Mg7FeSi4O16 in P-1; r²SCAN+U; magnetic moment per atom: 0.14 μB per atom
BiSn4Te7 in P-3m1, No. 164; r²SCAN+rVV10; electric field gradient (EFG) V_zz at bismuth nuclei: 6.54 ×10²¹ V/m²; Bi-site field-gradient asymmetry parameter: 0.00; modulus of the bismuth nuclear quadrupole coupling e²Qq/h: 66.8 MHz; position of the highest-frequency peak in the bismuth NQR spectrum: 11.1 MHz